Relaxed structures from a DFT study of interstitial O near the interface of monoclinic HfO2(001) on amorphous SiO2

They can include metastable forms and reference structures, such as a clean host or a free molecule. Learned potentials proposed many of the starting structures, and made any amorphous part.

A periodic cell (Hf50O179Si39), relaxed in r2SCAN:
268
Lattice="11.4649 0 0 0.1224 11.5557 0 0 0 26.6217" pbc="T T T"
O 0.518 4.08 0.037
O 10.47 1.837 0.084
O 2.867 8.642 0.074
O 7.92 8.857 0.112
O 3.429 11.315 0.083
O 1.167 6.723 0.201
O 6.099 4.162 0.285
O 2.749 2.291 0.493
O 9.635 5.282 0.549
O 0.57 9.302 0.497
O 7.434 0.261 0.602
O 5.451 7.015 0.73
Hf 5.659 11.414 0.673
Hf 3.541 6.78 0.919
Hf 9.974 9.023 0.965
Hf 0.753 2.236 1.21
Hf 7.713 4.504 1.216
Hf 9.097 0.803 1.39
Hf 4.686 3.192 1.373
Hf 2.384 10.096 1.539
Hf 0.114 5.583 1.579
O 3.577 4.907 1.737
Hf 6.8 8 1.672
O 1.165 0.316 1.762
O 8.276 2.703 1.788
O 5.822 9.737 1.873
O 10.61 7.359 1.988
O 5.443 1.45 2.349
O 7.721 6.171 2.447
O 10.1 10.7 2.38
O 0.886 3.772 2.534
O 3.264 8.353 2.551
O 10.785 1.753 2.728
O 8.591 8.679 2.709
O 6.263 4.031 2.808
O 1.642 6.273 2.829
O 3.823 10.97 2.776
O 3.512 2.858 3.218
O 10.311 5.127 3.235
O 8.112 0.573 3.27
O 1.218 9.74 3.257
O 5.86 7.588 3.483
Hf 0.188 0.009 3.642
Hf 7.11 2.307 3.677
Hf 2.592 4.625 3.693
Hf 9.469 6.979 3.697
Hf 4.806 9.359 3.741
Hf 3.942 1.061 4.023
Hf 10.828 3.362 4.148
Hf 1.747 7.939 4.119
Hf 8.637 10.315 4.083
Hf 6.288 5.695 4.162
O 1.905 0.797 4.401
O 6.624 10.044 4.443
O 8.822 3.049 4.495
O 4.292 5.395 4.47
O 11.199 7.573 4.549
O 5.834 1.328 5.024
O 10.518 10.562 5.03
O 1.281 3.646 5.095
O 8.192 5.94 5.101
O 3.619 8.259 5.148
O 11.12 1.481 5.331
O 8.915 8.401 5.347
O 4.344 10.736 5.343
O 6.566 3.794 5.382
O 2.038 6.087 5.419
O 3.561 2.058 5.897
O 1.333 8.988 5.905
O 8.251 11.315 5.916
O 10.467 4.389 5.955
O 5.925 6.601 6.04
Hf 1.559 1.748 6.286
Hf 8.445 4.07 6.34
Hf 10.817 8.642 6.318
Hf 6.249 10.976 6.289
Hf 3.899 6.356 6.381
Hf 9.873 0.441 6.701
Hf 5.274 2.767 6.721
Hf 3.075 9.658 6.736
Hf 0.749 5.064 6.777
Hf 7.668 7.361 6.768
O 2.106 11.456 7.031
O 8.939 2.257 7.129
O 4.324 4.543 7.15
O 6.687 9.139 7.09
O 11.29 6.867 7.206
O 10.848 10.299 7.627
O 6.176 1.062 7.653
O 1.615 3.362 7.714
O 8.542 5.667 7.754
O 3.972 7.96 7.756
O 4.751 10.527 7.929
O 0.067 1.309 7.952
O 6.977 3.638 7.997
O 9.325 8.216 7.985
O 2.403 5.921 8.056
O 8.79 0.109 8.512
O 4.231 2.436 8.541
O 1.973 9.301 8.493
O 11.114 4.721 8.616
O 6.624 7.043 8.658
Hf 7.88 1.9 8.906
Hf 5.627 8.816 8.935
Hf 1.067 11.124 8.868
Hf 3.252 4.211 9.013
Hf 10.214 6.53 9.011
Hf 4.684 0.609 9.283
Hf 9.353 9.857 9.32
Hf 0.12 2.913 9.391
Hf 7.027 5.224 9.431
Hf 2.462 7.555 9.455
O 2.687 0.25 9.661
O 7.371 9.514 9.729
O 9.59 2.474 9.885
O 5.038 4.875 9.86
O 0.482 7.139 9.908
O 11.228 10.134 10.184
O 6.581 0.851 10.252
O 1.953 3.176 10.326
O 8.908 5.465 10.406
O 4.388 7.743 10.378
O 0.429 0.998 10.533
O 5.129 10.236 10.514
O 7.304 3.325 10.556
O 9.626 7.972 10.627
O 2.782 5.594 10.683
O 4.307 1.627 11.066
O 2.092 8.878 11.086
O 8.949 10.941 11.128
O 11.166 3.921 11.29
Hf 2.292 1.213 11.521
O 6.637 6.148 11.451
Hf 9.164 3.651 11.628
Hf 4.621 5.894 11.64
Hf 7.054 10.422 11.61
Hf 0.105 8.299 11.688
Hf 10.607 0.004 11.818
Hf 6.113 2.187 11.799
Hf 3.838 9.467 11.892
Hf 8.449 7.037 12.073
Hf 1.404 4.57 12.244
O 7.517 8.712 12.413
O 3.039 11.155 12.357
O 4.994 3.866 12.53
O 1.431 6.997 12.621
O 11.014 9.879 12.706
O 9.623 1.671 12.783
O 2.573 2.839 12.823
O 7.21 0.638 12.873
O 9.095 5.085 13.048
O 10.356 7.181 13.026
O 4.003 7.704 12.998
O 0.697 0.676 13.122
O 7.584 3.046 13.077
O 5.466 10.471 13.088
O 3.184 5.405 13.336
O 4.814 1.571 13.606
Si 8.24 1.677 13.648
Si 3.994 3.056 13.557
Si 2.691 6.93 13.621
O 0.13 5.262 13.7
O 0.584 3.895 13.98
Si 5.051 0.017 14.238
Si 10.021 5.9 14.152
O 1.598 9.845 14.282
Si 0.853 11.326 14.453
O 8.623 6.86 14.631
O 3.846 3.439 15.076
O 2.326 7.447 15.115
O 3.941 11.016 15.079
O 10.812 11.074 15.056
O 8.213 1.643 15.271
O 6.157 0.202 15.39
Si 1.614 8.832 15.565
O 1.557 0.457 15.692
O 10.257 5.269 15.683
O 8.975 9.234 15.775
Si 8.455 7.705 16.001
O 11.526 8.679 15.995
Si 10.416 9.883 16.086
Si 6.899 1.356 16.229
Si 2.919 11.154 16.306
O 5.996 2.704 16.414
Si 4.604 3.554 16.484
O 6.922 7.726 16.473
O 4.794 5.14 16.714
O 2.438 9.644 16.714
Si 10.351 5.806 17.204
O 9.279 7.03 17.239
O 0.361 6.399 17.522
O 3.461 0.352 17.557
O 3.566 2.993 17.579
O 10.43 10.511 17.556
O 7.229 0.771 17.698
O 4.679 7.674 17.651
Si 6.186 8.276 17.8
O 6.42 9.865 17.83
Si 4.327 6.106 17.929
O 2.778 5.951 18.276
Si 3.125 1.691 18.413
O 10.087 4.713 18.407
Si 7.089 11.059 18.7
O 1.554 1.683 18.765
Si 1.326 6.358 18.813
Si 10.145 10.659 19.128
O 5.207 5.583 19.18
O 6.743 7.71 19.229
O 8.534 10.695 19.355
O 10.767 0.443 19.625
O 1.395 7.784 19.552
O 4.042 1.697 19.726
Si 10.82 4.429 19.856
O 0.741 5.27 19.857
O 10.815 9.42 19.93
O 5.994 11.329 19.857
Si 0.473 1.496 19.965
O 11.171 2.891 20.143
Si 6.264 6.411 20.066
O 7.528 5.482 20.393
Si 0.802 8.947 20.479
O 1.891 10.161 20.47
Si 4.903 0.75 20.701
O 9.905 4.873 21.118
O 1.303 1.023 21.295
O 5.95 1.679 21.5
O 5.49 6.775 21.455
Si 2.291 11.232 21.637
O 3.902 11.518 21.603
Si 8.407 5.019 21.666
O 5.254 4.154 21.952
O 0.622 8.471 22.024
O 7.789 3.598 22.217
Si 6.289 2.979 22.379
Si 5.042 5.655 22.537
O 8.322 6.19 22.805
O 3.541 5.791 23.058
O 1.788 10.574 23.054
Si 0.78 9.313 23.398
O 6.039 2.459 23.901
O 5.983 5.784 23.851
O 10.803 9.813 23.915
Si 7.352 6.579 24.059
O 10.106 0.69 24.308
O 1.662 4.73 24.338
O 7.052 8.14 24.297
O 11.241 2.969 24.397
Si 3.191 5.175 24.527
O 8.286 10.362 24.464
O 3.505 1.409 24.572
O 1.323 8.361 24.585
O 10.64 5.466 24.757
Si 9.81 10.742 24.773
Si 4.775 2.419 24.886
O 4.088 3.87 24.901
Si 0.302 4.355 25.052
Si 11.073 1.597 25.187
Si 7.255 9.414 25.294
O 8.077 6.005 25.404
O 1.101 1.039 25.652
O 3.449 6.224 25.673
O 5.932 10.222 25.697
Si 9.649 6.196 25.8
Si 2.732 1.078 25.963
O 10.104 7.709 25.995
Si 1.367 8.205 26.186
O 5.183 1.827 26.359
O 9.967 10.752 26.392

A periodic cell (Hf50O179Si39, charge +2), relaxed in r2SCAN:
268
Lattice="11.4649 0 0 0.1224 11.5557 0 0 0 26.6217" pbc="T T T"
O 0.521 4.079 0.035
O 10.468 1.843 0.084
O 2.875 8.639 0.086
O 7.924 8.854 0.112
O 3.425 11.311 0.083
O 1.175 6.726 0.205
O 6.097 4.15 0.279
O 2.757 2.284 0.5
O 0.576 9.303 0.497
O 7.431 0.259 0.612
O 9.641 5.282 0.554
O 5.461 6.989 0.745
Hf 5.657 11.402 0.653
Hf 3.546 6.774 0.916
Hf 9.981 9.017 0.955
Hf 0.757 2.234 1.197
Hf 7.715 4.503 1.201
Hf 9.106 0.795 1.378
Hf 4.681 3.184 1.361
Hf 2.385 10.094 1.535
Hf 0.119 5.58 1.568
O 3.573 4.9 1.742
Hf 6.809 7.997 1.661
O 1.163 0.309 1.766
O 8.271 2.699 1.786
O 5.818 9.725 1.873
O 10.62 7.358 1.997
O 5.448 1.452 2.356
O 10.108 10.697 2.392
O 0.892 3.77 2.532
O 7.732 6.166 2.45
O 3.267 8.348 2.564
O 10.788 1.753 2.725
O 8.595 8.675 2.709
O 6.268 4.035 2.802
O 1.642 6.272 2.837
O 3.827 10.965 2.777
O 3.515 2.851 3.223
O 10.318 5.122 3.24
O 8.121 0.567 3.274
O 1.225 9.734 3.272
O 5.874 7.584 3.491
Hf 0.188 0 3.628
Hf 7.114 2.299 3.651
Hf 2.599 4.619 3.677
Hf 9.475 6.97 3.683
Hf 4.81 9.346 3.728
Hf 3.951 1.052 4.006
Hf 10.836 3.355 4.129
Hf 6.297 5.69 4.145
Hf 1.75 7.932 4.114
Hf 8.644 10.307 4.069
O 1.911 0.789 4.401
O 6.63 10.042 4.442
O 8.829 3.044 4.493
O 4.298 5.4 4.467
O 11.203 7.566 4.561
O 5.841 1.312 5.028
O 10.524 10.543 5.042
O 1.284 3.631 5.098
O 8.197 5.927 5.109
O 3.625 8.242 5.159
O 11.121 1.467 5.327
O 4.343 10.716 5.347
O 6.569 3.779 5.372
O 2.039 6.071 5.426
O 8.914 8.387 5.351
O 3.57 2.041 5.9
O 1.344 8.965 5.939
O 8.257 11.3 5.925
O 10.476 4.379 5.964
O 5.936 6.584 6.053
Hf 1.57 1.733 6.256
Hf 8.455 4.062 6.314
Hf 10.82 8.635 6.305
Hf 6.257 10.963 6.27
Hf 3.911 6.359 6.355
Hf 9.876 0.432 6.679
Hf 5.296 2.74 6.685
Hf 3.09 9.65 6.729
Hf 0.758 5.049 6.758
Hf 7.68 7.35 6.755
O 2.099 11.437 7.036
O 8.946 2.252 7.134
O 4.33 4.524 7.13
O 6.681 9.118 7.089
O 11.3 6.851 7.22
O 10.856 10.296 7.64
O 6.194 1.052 7.657
O 1.627 3.349 7.716
O 8.551 5.652 7.77
O 3.977 7.952 7.769
O 0.066 1.307 7.947
O 4.758 10.521 7.93
O 6.975 3.632 7.987
O 9.335 8.211 7.987
O 2.418 5.914 8.06
O 8.813 0.116 8.521
O 4.25 2.42 8.535
O 11.128 4.701 8.648
O 1.998 9.3 8.555
O 6.644 7.035 8.691
Hf 7.879 1.887 8.885
Hf 3.294 4.187 8.932
Hf 5.638 8.803 8.918
Hf 1.058 11.117 8.85
Hf 10.228 6.519 8.989
Hf 4.691 0.591 9.266
Hf 9.364 9.86 9.302
Hf 0.113 2.873 9.356
Hf 7.047 5.196 9.397
Hf 2.454 7.537 9.435
O 2.688 0.242 9.65
O 7.378 9.543 9.703
O 9.595 2.483 9.901
O 5.037 4.892 9.855
O 0.48 7.116 9.938
O 11.249 10.1 10.205
O 6.578 0.835 10.254
O 1.984 3.161 10.313
O 8.918 5.451 10.434
O 4.38 7.711 10.406
O 0.436 0.983 10.522
O 7.302 3.315 10.544
O 5.125 10.206 10.511
O 9.621 7.973 10.624
O 2.761 5.566 10.682
O 4.306 1.59 11.076
O 8.957 10.946 11.124
O 2.086 8.739 11.197
O 11.226 3.814 11.359
Hf 2.309 1.132 11.511
O 6.646 6.111 11.489
Hf 9.169 3.65 11.62
Hf 4.66 5.89 11.635
Hf 7.052 10.459 11.574
Hf 11.526 8.343 11.687
Hf 10.599 0.029 11.824
Hf 6.111 2.187 11.79
Hf 3.894 9.408 11.92
Hf 1.586 4.449 11.96
Hf 8.417 7.068 12.018
O 7.467 8.707 12.349
O 3.011 11.059 12.324
O 4.963 3.843 12.532
O 1.34 7.008 12.75
O 10.988 9.902 12.717
O 9.63 1.686 12.809
O 2.558 2.797 12.815
O 7.207 0.672 12.864
O 7.604 3.083 13.05
O 4.01 7.647 13.042
O 0.716 0.656 13.114
O 9.241 5.066 13.113
O 10.269 7.276 13.097
O 5.47 10.464 13.078
O 3.117 5.378 13.293
O 0.211 5.297 13.48
O 4.79 1.536 13.617
Si 3.987 3.01 13.57
Si 8.233 1.706 13.658
Si 2.697 6.902 13.675
O 0.845 4.362 14.087
Si 9.864 6.092 14.22
O 1.59 9.806 14.282
Si 5.179 11.541 14.26
Si 0.862 11.298 14.448
O 8.452 6.857 14.678
O 3.802 3.446 15.067
O 3.953 10.947 15.082
O 10.817 11.078 15.052
O 2.315 7.413 15.159
O 8.186 1.684 15.274
O 6.174 0.194 15.387
O 10.445 5.507 15.623
Si 1.59 8.813 15.585
O 1.587 0.445 15.659
O 8.949 9.244 15.736
Si 8.366 7.758 16.043
O 11.489 8.669 15.966
Si 10.394 9.888 16.077
Si 6.877 1.365 16.244
Si 2.927 11.132 16.31
O 5.951 2.701 16.39
Si 4.564 3.557 16.488
O 6.847 7.783 16.505
O 4.754 5.145 16.705
O 2.405 9.636 16.725
Si 10.396 5.929 17.221
O 9.229 7.057 17.231
O 3.481 0.347 17.536
O 10.401 10.508 17.543
O 3.522 2.984 17.565
O 0.365 6.556 17.594
O 7.208 0.788 17.711
O 4.62 7.688 17.671
Si 6.11 8.322 17.843
O 6.358 9.907 17.842
Si 4.306 6.108 17.939
O 10.129 4.761 18.335
O 2.76 5.928 18.282
Si 3.115 1.673 18.41
O 1.544 1.626 18.748
Si 7.068 11.074 18.722
Si 1.348 6.398 18.872
Si 10.134 10.644 19.126
O 5.213 5.592 19.167
O 6.696 7.752 19.25
O 8.519 10.677 19.341
O 10.749 0.426 19.63
O 1.48 7.8 19.634
O 4.043 1.7 19.71
Si 10.816 4.44 19.815
O 0.73 5.287 19.863
O 10.828 9.393 19.89
O 5.989 11.338 19.889
Si 0.454 1.49 19.95
O 11.155 2.895 20.052
Si 6.246 6.432 20.075
O 7.522 5.519 20.387
Si 0.811 8.972 20.5
O 1.869 10.209 20.486
Si 4.89 0.767 20.716
O 9.888 4.869 21.066
O 1.274 1.064 21.301
O 5.94 1.696 21.504
O 5.466 6.787 21.458
O 3.755 0.005 21.622
Si 8.403 5.027 21.649
Si 2.267 11.277 21.656
O 5.249 4.165 21.95
O 0.602 8.51 22.041
O 7.787 3.608 22.199
Si 6.288 2.994 22.377
Si 5.036 5.662 22.54
O 8.336 6.183 22.806
O 3.538 5.793 23.067
O 1.765 10.617 23.074
Si 0.778 9.34 23.416
O 5.985 5.785 23.849
O 6.045 2.475 23.903
O 10.802 9.812 23.959
Si 7.36 6.571 24.055
O 10.099 0.696 24.313
O 1.665 4.731 24.342
O 7.067 8.133 24.293
O 11.239 2.974 24.391
Si 3.193 5.17 24.529
O 8.28 10.373 24.475
O 3.51 1.407 24.572
O 1.34 8.377 24.587
O 10.643 5.47 24.758
Si 9.802 10.753 24.785
Si 4.78 2.419 24.881
O 4.085 3.867 24.922
Si 0.303 4.356 25.046
Si 11.07 1.605 25.182
Si 7.259 9.405 25.286
O 8.076 5.999 25.411
O 1.099 1.055 25.666
O 3.451 6.22 25.678
O 5.93 10.205 25.699
Si 9.649 6.191 25.798
Si 2.734 1.077 25.959
O 10.108 7.703 26.006
Si 1.377 8.207 26.183
O 5.187 1.817 26.358
O 9.955 10.766 26.411

A periodic cell (Hf50O179Si39, charge -1, net moment 1 μB), relaxed in r2SCAN:
268
Lattice="11.4649 0 0 0.1224 11.5557 0 0 0 26.6217" pbc="T T T"
O 10.5 1.848 0.133
O 0.536 4.094 0.083
O 2.893 8.652 0.132
O 7.945 8.835 0.132
O 3.46 11.332 0.104
O 1.176 6.745 0.228
O 6.185 4.171 0.315
O 2.796 2.309 0.532
O 9.655 5.32 0.546
O 0.6 9.33 0.549
O 7.466 0.251 0.672
Hf 5.689 11.412 0.725
O 5.459 7.011 0.821
Hf 3.543 6.789 1.017
Hf 10.006 9.034 1.009
Hf 0.794 2.255 1.25
Hf 7.78 4.505 1.272
Hf 9.14 0.803 1.442
Hf 4.759 3.203 1.403
Hf 0.153 5.603 1.617
Hf 2.432 10.121 1.583
Hf 6.84 7.994 1.714
O 1.21 0.334 1.79
O 8.329 2.701 1.827
O 3.634 4.893 1.765
O 5.877 9.735 1.91
O 10.646 7.371 2.02
O 5.508 1.464 2.384
O 10.155 10.708 2.425
O 7.781 6.179 2.495
O 0.944 3.794 2.567
O 3.324 8.383 2.603
O 8.636 8.692 2.747
O 10.837 1.776 2.76
O 6.319 4.042 2.839
O 1.733 6.302 2.815
O 3.898 10.996 2.785
O 8.191 0.595 3.343
O 3.591 2.876 3.259
O 10.379 5.152 3.28
O 1.282 9.767 3.3
O 5.939 7.613 3.546
Hf 0.239 0.032 3.678
Hf 7.179 2.33 3.727
Hf 2.661 4.639 3.72
Hf 9.523 6.999 3.749
Hf 4.873 9.379 3.783
Hf 4.017 1.076 4.063
Hf 8.691 10.318 4.136
Hf 10.894 3.376 4.194
Hf 6.36 5.704 4.212
Hf 1.813 7.96 4.161
O 1.973 0.821 4.41
O 8.888 3.109 4.502
O 4.356 5.435 4.479
O 6.68 10.081 4.47
O 11.265 7.595 4.571
O 5.916 1.335 5.072
O 1.355 3.672 5.114
O 10.585 10.577 5.064
O 8.268 5.95 5.151
O 3.692 8.279 5.189
O 11.18 1.49 5.336
O 6.633 3.806 5.398
O 2.103 6.121 5.419
O 8.983 8.411 5.392
O 4.403 10.759 5.367
O 3.64 2.059 5.93
O 1.404 9.002 5.939
O 10.547 4.355 6.044
O 8.32 11.24 5.998
O 6.002 6.592 6.091
Hf 1.632 1.765 6.291
Hf 6.31 10.986 6.345
Hf 8.509 4.06 6.399
Hf 3.969 6.391 6.405
Hf 10.885 8.671 6.36
Hf 9.935 0.445 6.734
Hf 5.374 2.765 6.763
Hf 0.824 5.131 6.807
Hf 7.742 7.367 6.828
Hf 3.146 9.687 6.78
O 8.877 2.174 7.046
O 2.17 11.479 7.046
O 4.392 4.548 7.129
O 6.721 9.128 7.097
O 11.35 6.912 7.233
O 6.265 1.06 7.716
O 1.7 3.389 7.711
O 10.936 10.3 7.663
O 8.633 5.671 7.804
O 4.049 7.989 7.793
O 0.13 1.348 7.917
O 7.033 3.659 8
O 2.501 5.968 8.04
O 4.813 10.553 7.957
O 9.388 8.227 8.061
O 2.053 9.342 8.534
O 8.965 0.14 8.617
O 4.321 2.46 8.571
O 11.366 4.876 8.697
O 6.714 7.075 8.71
Hf 1.108 11.154 8.891
Hf 7.985 1.883 8.988
Hf 3.372 4.253 8.987
Hf 5.7 8.84 8.973
Hf 10.298 6.588 9.109
Hf 4.743 0.628 9.344
Hf 0.267 2.964 9.317
O 9.64 3.098 9.369
Hf 7.131 5.229 9.441
Hf 9.437 9.835 9.428
Hf 2.537 7.599 9.497
O 2.733 0.274 9.69
O 7.424 9.609 9.697
O 5.112 4.958 9.845
O 0.567 7.226 9.968
O 11.327 10.191 10.243
O 6.636 0.841 10.302
O 2.101 3.221 10.308
O 4.478 7.751 10.429
O 0.47 1.118 10.456
O 7.285 3.393 10.548
O 8.985 5.534 10.451
O 5.162 10.243 10.539
O 2.847 5.642 10.636
O 9.228 1.707 10.848
O 9.764 8.005 10.78
O 4.377 1.629 11.121
O 2.176 8.885 11.141
O 11.287 3.803 11.267
O 9.035 10.737 11.279
Hf 9.237 3.72 11.509
O 6.736 6.085 11.54
Hf 2.326 1.194 11.553
Hf 4.744 5.93 11.649
Hf 7.093 10.453 11.638
Hf 10.561 0.254 11.769
Hf 6.223 2.195 11.845
Hf 0.192 8.374 11.787
Hf 1.594 4.589 12.026
Hf 3.924 9.461 11.967
O 7.434 8.68 12.318
Hf 8.442 7.021 12.36
O 3.141 11.161 12.379
O 5.081 3.831 12.553
O 1.496 6.901 12.568
O 2.571 2.883 12.838
O 11.196 10.071 12.79
O 0.779 0.599 12.968
O 7.225 0.651 12.956
O 7.822 2.999 13.019
O 4.049 7.67 13.041
O 9.406 4.996 13.062
O 5.532 10.466 13.124
O 3.302 5.358 13.239
O 10.517 7.157 13.219
O 9.777 1.306 13.336
Si 4.024 3.064 13.556
O 0.504 4.821 13.639
Si 2.741 6.845 13.599
O 4.792 1.561 13.665
Si 8.294 1.631 13.787
Si 10.627 5.638 13.937
O 1.63 9.493 14.115
Si 0.683 10.939 14.107
O 8.031 6.882 14.339
Si 5.154 11.55 14.268
O 3.944 10.85 15.032
O 3.849 3.509 15.059
O 2.336 7.219 15.124
O 10.785 10.812 15.071
O 1.442 0.173 15.343
O 8.055 1.754 15.395
O 6.073 0.209 15.476
O 10.455 5.421 15.541
Si 1.591 8.62 15.498
O 8.924 8.987 15.651
Si 8.136 7.565 15.775
O 11.504 8.437 15.897
Si 10.362 9.606 16.027
Si 2.771 11.026 16.112
Si 6.774 1.374 16.33
O 6.664 7.811 16.387
Si 4.47 3.561 16.531
O 5.84 2.689 16.573
O 2.357 9.516 16.614
O 4.677 5.131 16.833
O 8.857 6.714 16.99
Si 10.173 5.79 17.086
O 3.215 0.321 17.36
O 3.332 2.976 17.512
O 10.309 10.125 17.549
O 4.465 7.7 17.645
O 11.435 6.595 17.713
O 7.123 0.757 17.788
Si 5.981 8.294 17.75
Si 4.079 6.149 17.942
O 6.215 9.882 17.853
O 2.493 5.99 18.089
O 9.982 4.559 18.175
Si 2.934 1.616 18.275
O 1.379 1.625 18.686
Si 6.971 11.01 18.734
Si 1.102 6.324 18.82
Si 10.025 10.458 19.083
O 6.56 7.683 19.157
O 4.821 5.703 19.312
O 8.417 10.55 19.326
O 10.647 0.279 19.472
O 3.91 1.559 19.549
Si 10.645 4.295 19.661
O 0.604 5.073 19.719
O 1.294 7.63 19.734
Si 0.284 1.388 19.853
O 5.934 11.29 19.948
O 10.91 2.75 20.013
O 10.691 9.299 20.011
Si 6.045 6.445 20.055
O 7.284 5.451 20.299
O 1.769 10.075 20.486
Si 4.755 0.738 20.639
Si 0.686 8.856 20.561
O 9.714 4.841 20.873
O 1.106 0.956 21.206
O 5.713 1.768 21.424
Si 8.255 5.006 21.513
O 5.437 6.858 21.513
Si 2.144 11.213 21.594
O 3.743 11.543 21.558
O 5.16 4.232 22.007
O 7.677 3.583 22.101
O 0.536 8.439 22.123
Si 6.169 3.005 22.331
Si 5.01 5.736 22.6
O 8.26 6.178 22.662
O 1.69 10.603 23.049
O 3.53 5.879 23.169
Si 0.737 9.324 23.457
O 6.021 2.44 23.853
O 5.999 5.845 23.878
Si 7.401 6.609 23.989
O 10.765 9.804 23.996
O 7.129 8.174 24.266
O 10.133 0.704 24.356
O 11.229 2.996 24.446
O 1.731 4.654 24.402
O 8.275 10.426 24.532
O 3.521 1.444 24.606
Si 3.23 5.184 24.613
O 1.351 8.415 24.639
O 10.741 5.524 24.779
Si 9.804 10.773 24.838
Si 4.811 2.428 24.906
O 4.173 3.902 24.95
Si 0.342 4.364 25.095
Si 11.094 1.618 25.235
O 8.175 6.031 25.294
Si 7.275 9.414 25.323
O 1.13 1.077 25.689
O 5.946 10.201 25.75
O 3.456 6.218 25.772
Si 9.705 6.234 25.794
Si 2.763 1.103 26.001
O 10.151 7.745 26.024
Si 1.392 8.232 26.236
O 5.24 1.835 26.374
O 9.978 10.779 26.453
